First-principles data

Formula; Space group; Functional; Alloy formation enthalpy from the R3 parent compounds ScIn2GaO6 and ScAl2GaO6 [meV atom⁻¹]
ScAlInGaO6; R3, no. 146; vdW-DF; -2.798